Simulation summary

| Crystal | Case | Functional | Remark | Result |
|---|---|---|---|---|
| AlCl2* dissociation to AlCl* + Cl* at the (110) surface of molybdenum | - | harmonic transition-state theory on r²SCAN+rVV10//rev-vdW-DF2 | the same calculation in rev-vdW-DF2 missed its lab check on barriers | log10(k1/s⁻¹), forward step, T = 200 °C 12.1; log10(k1/s⁻¹), forward step, T = 300 °C 12.1; log10(k1/s⁻¹), forward step, T = 400 °C 12.2; base-10 logarithm of the per-site reverse rate constant in s⁻¹ at 300 °C and unit coverages 5.6 |
| c-C5H5(a) → c-[CCHCHCHCH](a) + H(a) on Co(0001) | - | harmonic transition-state theory on rev-vdW-DF2 | this method missed its lab check on barriers | log10(k1/s⁻¹), forward step, T = 200 °C 3.0; log10(k1/s⁻¹), forward step, T = 300 °C 4.9; log10(k1/s⁻¹), forward step, T = 400 °C 6.2; base-10 logarithm of the per-site reverse rate constant in s⁻¹ at 300 °C and unit coverages 9.3 |
| the reaction Al(C2H5)(dmap)* → Al(dmap)* + C2H5* on Al/Ni-terminated NiAl(110) | dmap: 1-dimethylamino-2-propoxide | harmonic transition-state theory on rev-vdW-DF2 | this method missed its lab check on barriers | log10(k1/s⁻¹), forward step, T = 200 °C 1.9; log10(k1/s⁻¹), forward step, T = 300 °C 3.8; log10(k1/s⁻¹), forward step, T = 400 °C 5.1; base-10 logarithm of the per-site reverse rate constant in s⁻¹ at 300 °C and unit coverages 9.8 |
| the reaction Al(CH3)3Cl* → Al(CH3)2Cl* + CH3* on W(110) | - | harmonic transition-state theory on r²SCAN+rVV10//rev-vdW-DF2 | the same calculation in rev-vdW-DF2 missed its lab check on barriers; a bond is so stretched that an adsorbate may be little more than its pieces; the barrier may be far too high, as the path may not begin at the reactant's lowest pose; the path may not begin at the reactant's pose | log10(k1/s⁻¹), forward step, T = 200 °C -4.6; log10(k1/s⁻¹), forward step, T = 300 °C -1.4; log10(k1/s⁻¹), forward step, T = 400 °C 1.0 |
| isomerization of cyclic C5* to CCCCC* over Rh(211) | ring-C5: a ring of bare carbon atoms | harmonic transition-state theory on RPBE//rev-vdW-DF2 | the surface itself rearranges | log10(k1/s⁻¹), forward step, T = 200 °C 7.2; log10(k1/s⁻¹), forward step, T = 300 °C 8.3; log10(k1/s⁻¹), forward step, T = 400 °C 9.1 |
| step in which adsorbed NbI5 and adsorbed SiCl3 react to give adsorbed NbI4 and adsorbed SiCl3I on Si-terminated NbSi2(10-12) | - | harmonic transition-state theory on optB88-vdW//rev-vdW-DF2 | the same calculation in rev-vdW-DF2 missed its lab check on barriers; further bonds break past the saddle | log10 k_fwd (s⁻¹ per site, unit coverages) at 200 °C 6.5; log10 k_fwd (s⁻¹ per site, unit coverages) at 300 °C 7.6; log10 k_fwd (s⁻¹ per site, unit coverages) at 400 °C 8.3 |
| bond-breaking step that turns adsorbed SiF3I into adsorbed SiF3 plus iodine adatom on Ni/Si-terminated NiSi(111) | - | harmonic transition-state theory on rev-vdW-DF2 | this method missed its lab check on barriers | log10(k1/s⁻¹), forward step, T = 200 °C 8.9; log10(k1/s⁻¹), forward step, T = 300 °C 9.5; log10(k1/s⁻¹), forward step, T = 400 °C 9.9; base-10 logarithm of the per-site reverse rate constant in s⁻¹ at 300 °C and unit coverages -3.8; log10 of the reactive sticking coefficient at 300 °C -3.6 |
| the reaction HCO* → CH* + O* on Co/Si-terminated CoSi2(110) | - | harmonic transition-state theory on rev-vdW-DF2 | this method missed its lab check on barriers | log10(k1/s⁻¹), forward step, T = 200 °C 8.7; log10(k1/s⁻¹), forward step, T = 300 °C 9.4; log10(k1/s⁻¹), forward step, T = 400 °C 9.9; base-10 logarithm of the per-site reverse rate constant in s⁻¹ at 300 °C and unit coverages -3.8 |
| reaction Ru(chd)(CO)2* → Ru(CO)2* + chd* on Ru(10-11) | chd: 1,3-cyclohexadiene | harmonic transition-state theory on RPBE//rev-vdW-DF2 | only an estimate, as no saddle converged | log10(k1/s⁻¹), forward step, T = 200 °C 4.5; log10(k1/s⁻¹), forward step, T = 300 °C 6.2; log10(k1/s⁻¹), forward step, T = 400 °C 7.3; base-10 logarithm of the per-site reverse rate constant in s⁻¹ at 300 °C and unit coverages 5.9 |
| reaction Ir(EtCp)(cod)* → Ir(EtCp)* + cod* on Ir(111) precovered with 7.4 O per nm² | 1.61 nm² cell, cod: 1,5-cyclooctadiene | harmonic transition-state theory on RPBE//rev-vdW-DF2 | includes a transfer of charge that depends on the cell, and is probably overstated; DFT didn't follow the whole path; may be too fast, as any rise to the separated fragments isn't counted; the reactant is unbound in this method, so this means little | log10(k1/s⁻¹), forward step, T = 200 °C -7.2; log10(k1/s⁻¹), forward step, T = 300 °C -3.6; log10(k1/s⁻¹), forward step, T = 400 °C -1.0 |
| bond-breaking step that turns adsorbed CH3CCHCCH3 into adsorbed CH3CCHCCH2 plus hydrogen adatom on Al/Rh-terminated RhAl(110) | - | harmonic transition-state theory on optB88-vdW//rev-vdW-DF2 | the same calculation in rev-vdW-DF2 missed its lab check on barriers | log10(k1/s⁻¹), forward step, T = 200 °C 8.2; log10(k1/s⁻¹), forward step, T = 300 °C 8.7; log10(k1/s⁻¹), forward step, T = 400 °C 9.1; base-10 logarithm of the per-site reverse rate constant in s⁻¹ at 300 °C and unit coverages 7.5 |
| cleavage of chlorine from surface-bound SiCl3CH2CHCH2, with SiCl2CH2CHCH2 and Cl both staying adsorbed, on NiSi2(111) terminated by silicon | - | harmonic transition-state theory on r²SCAN+rVV10//rev-vdW-DF2 | the same calculation in rev-vdW-DF2 missed its lab check on barriers | log10(k1/s⁻¹), forward step, T = 200 °C 1.0; log10(k1/s⁻¹), forward step, T = 300 °C 3.0; log10(k1/s⁻¹), forward step, T = 400 °C 4.4; base-10 logarithm of the per-site reverse rate constant in s⁻¹ at 300 °C and unit coverages -5.2; log10 of the reactive sticking coefficient at 300 °C -5.2 |
| elementary step cyclo[CCH2CHCHCHCHCHCH]* → cyclo[CCH2CCHCHCHCHCH]* + H* over Si-terminated PtSi(011) (lattice parameters b < a < c) | - | harmonic transition-state theory on rev-vdW-DF2 | this method missed its lab check on barriers | log10(k1/s⁻¹), forward step, T = 200 °C -1.9; log10(k1/s⁻¹), forward step, T = 300 °C 0.7; log10(k1/s⁻¹), forward step, T = 400 °C 2.6; base-10 logarithm of the per-site reverse rate constant in s⁻¹ at 300 °C and unit coverages 2.6 |
| cleavage of fluorine from surface-bound CH3F, with CH3 and F both staying adsorbed, on Al3Ta(110) terminated by aluminum | - | harmonic transition-state theory on optB88-vdW//rev-vdW-DF2 | the same calculation in rev-vdW-DF2 missed its lab check on barriers | log10(k1/s⁻¹), forward step, T = 200 °C 9.3; log10(k1/s⁻¹), forward step, T = 300 °C 10.0; log10(k1/s⁻¹), forward step, T = 400 °C 10.4; base-10 logarithm of the per-site reverse rate constant in s⁻¹ at 300 °C and unit coverages -10.4; log10 of the reactive sticking coefficient at 300 °C -2.2 |
| reaction Al(acac)(CH3)2* → Al(CH3)2* + acac* on Al-terminated RuAl(100) | acac: acetylacetonate | harmonic transition-state theory on r²SCAN+rVV10//rev-vdW-DF2 | the same calculation in rev-vdW-DF2 missed its lab check on barriers; DFT didn't follow the whole path | log10(k1/s⁻¹), forward step, T = 200 °C -8.0; log10(k1/s⁻¹), forward step, T = 300 °C -4.0; log10(k1/s⁻¹), forward step, T = 400 °C -1.2; base-10 logarithm of the per-site reverse rate constant in s⁻¹ at 300 °C and unit coverages 11.1; log10 of the reactive sticking coefficient at 300 °C -1.3 |
| Ti(CH3)Cl2(a) → TiCl2(a) + CH3(a) on the Si-terminated (111) surface of TiSi2 with the C54 structure | - | harmonic transition-state theory on r²SCAN+rVV10//rev-vdW-DF2 | the same calculation in rev-vdW-DF2 missed its lab check on barriers; a pose that displaces a surface atom is lower | log10(k1/s⁻¹), forward step, T = 200 °C 13.0; log10(k1/s⁻¹), forward step, T = 300 °C 13.1; log10(k1/s⁻¹), forward step, T = 400 °C 13.1 |